Simulation summary

* Ge dangling bond (backed by two Si and one Ge) with added H near the interface of SiO2 on relaxed Si0.25Ge0.75(001), 1.4 Å deep in Si0.25Ge0.75, measured from interface 1: HSE06 (remark: one site in one model; a lower structure may be missing; this method missed its lab check) binding energy (positive if bound) relative to interstitial H 8.6 Å into the Si0.25Ge0.75 (Fermi level at the VBM of Si0.25Ge0.75) 1.94 eV, binding energy (positive if bound) relative to interstitial H 8.6 Å into the Si0.25Ge0.75 (Fermi level at mid-gap of Si0.25Ge0.75) 2.22 eV, binding energy (positive if bound) relative to interstitial H 8.6 Å into the Si0.25Ge0.75 (Fermi level at the CBM of Si0.25Ge0.75) 1.49 eV